[r²SCAN] low-density non-crystalline InGaZnO4 (mass density 5.24 g/cm³), O atom (neighbours In at 2.12 Å (which has 4 O), In at 2.15 Å (5 O), Zn at 2.15 Å (4 O); 2.22 Å from the defect) at an O vacancy (charge +2; the missing O was bonded to 1 In, 1 Ga and 1 Zn; nearest metals In at 1.8 Å, Zn at 2.1 Å, Ga at 2.5 Å, Zn at 2.8 Å and Zn at 3.1 Å) (remark: not checked against measurements; a learned potential made the glass; includes a lasting rearrangement of the glass; without the cell's charged background, about 0.2 eV higher per unit of positive charge; with the core hole its sign may differ): ΔE_B(O 1s, initial state) with respect to the pristine-film O average = 0.68 eV, initial-state ΔBE(O 1s) vs. the same atom without the defect = 0.91 eV